Computed values

Compound & Case & Theory & Remark & Energy relative to the average of the two neighboring charge states (positive if this form is never stable) [eV] \\
\hline
low-density amorphous structure of InGaZnO4 at 5.53 grams per cubic centimetre & O vacancy holding one H (charge 0; as H on metal; the missing O was bonded to 3 In and 1 Zn; nearest metals In at 1.8 Å, Zn at 2.2 Å, In at 2.5 Å, In at 2.7 Å and In at 2.8 Å) & HSE06 & not checked against measurements; a learned potential made the glass; it may ionize in a larger cell & 0.60 \\